Calculated properties

r2SCAN+rVV10 run on Sc₄Zr₅S₉ (scandium zirconium sulfide) in No. 187 finished: modulus of elasticity in shear = 84 GPa, modulus of elasticity in tension = 207 GPa
DFT (r2SCAN) run on Fe2Ni4N in Cmmm finished: modulus of elasticity in shear = 65 GPa, modulus of elasticity in tension = 176 GPa
r2SCAN+U run on MnGeO₄ in No. 109 finished: modulus of elasticity in shear = 141 GPa, modulus of elasticity in tension = 356 GPa
DFT (r2SCAN) run on Rh4CdZn4 in I4mm finished: modulus of elasticity in shear = 67 GPa, modulus of elasticity in tension = 176 GPa
DFT (r2SCAN) run on Pa-Zr-Re-Os compound PaZr₃Re₆Os₂ in No. 156 finished: modulus of elasticity in shear = 55 GPa, modulus of elasticity in tension = 154 GPa
r2SCAN+rVV10 run on CoMnO₃(OH) in No. 6 finished: modulus of elasticity in shear = 146 GPa, modulus of elasticity in tension = 358 GPa
r2SCAN+U run on Cr₂WO₆ (chromium tungsten oxide) in No. 60 finished: modulus of elasticity in shear = 88 GPa, modulus of elasticity in tension = 228 GPa
r2SCAN+U run on CuPdO₂ (copper palladium oxide) in No. 131 finished: modulus of elasticity in shear = 30 GPa, modulus of elasticity in tension = 85 GPa
DFT (r2SCAN) run on Ba₃RhNb₄O₁₅ (barium rhodium niobium oxide) in No. 127 finished: modulus of elasticity in shear = 83 GPa, modulus of elasticity in tension = 212 GPa
r2SCAN+U run on CoO (cobalt oxide) in No. 131 finished: modulus of elasticity in shear = 17 GPa, modulus of elasticity in tension = 49 GPa [lab value: CoO (Fm-3m): shear modulus 72 GPa (polycrystal, 298 K); CoO (cubic, Fm-3m): Young's modulus 186 GPa (293 K, polycrystal average from single-crystal data)]
DFT (r2SCAN) run on Fe-Ni compound FeNi₃ in No. 194 finished: modulus of elasticity in shear = 104 GPa, modulus of elasticity in tension = 269 GPa
DFT-PBEsol run on La₄NiHfTiN₇ in No. 105 finished: modulus of elasticity in shear = 49 GPa, modulus of elasticity in tension = 131 GPa
DFT (r2SCAN) run on Zr3TiB8 in Fmmm finished: modulus of elasticity in shear = 240 GPa, modulus of elasticity in tension = 543 GPa
r2SCAN+rVV10 run on Cs2CeO3 in Cmc21 finished: modulus of elasticity in shear = 15 GPa, modulus of elasticity in tension = 39 GPa
DFT (r2SCAN) run on GeBO₂ in No. 5 finished: modulus of elasticity in shear = 25 GPa, modulus of elasticity in tension = 64 GPa
DFT (r2SCAN) run on Na₂HgO₂ (sodium mercury oxide) in No. 139 finished: modulus of elasticity in shear = 25 GPa, modulus of elasticity in tension = 64 GPa